DFT results

CsK2InCl6 in R3 by PET-MAD-S 1.6+D3(BJ) (machine-learned potential) (remark: without LO-TO splitting) -> top optical phonon 271 cm⁻¹
Al1 As1 In3 N2 P1 in P1, #1 by HSE06 (remark: without LO-TO splitting) -> top optical phonon 650 cm⁻¹
C1 Ga1 Gd3 in Pm3̄m, #221 by HSE06 (remark: without LO-TO splitting) -> top optical phonon 272 cm⁻¹
Cd2 Ge1 P4 Sn1 in I4̄, #82, +2.4% isotropic strain within the (100) plane by HSE06 (remark: without LO-TO splitting) -> top optical phonon 363 cm⁻¹
K2InLiTeSe in I212121 by PET-MAD-S 1.6 (machine-learned potential) (remark: without LO-TO splitting) -> top optical phonon 328 cm⁻¹
Br6 Mo1 in R3̄, #148, at a pressure of 8 GPa by rVV10 (remark: without LO-TO splitting) -> top optical phonon 246 cm⁻¹
Al4 Co1 Pt1 Rh2 in R3̄m, #166 by HSE06 (remark: without LO-TO splitting) -> top optical phonon 335 cm⁻¹
D022 TaAl₃ in I4/mmm, #139, +1% isotropic strain within the (001) plane by BEEF-vdW (remark: without LO-TO splitting) -> top optical phonon 338 cm⁻¹